First-principles data

According to rev-vdW-DF2, a neutral S vacancy in Ti2SeS [Imm2] (32-atom cell) has a D(E) averaged from about 0.4 eV below to about 0.4 eV above EF of 0.519 states/eV per atom.
According to r2SCAN+D3(BJ)-ATM, the neutral C_i defect in triclinic Ti6CN5 [P-1] (24-site supercell) has a D(E) averaged from about 0.4 eV below to about 0.4 eV above EF of 0.382 states/eV per atom.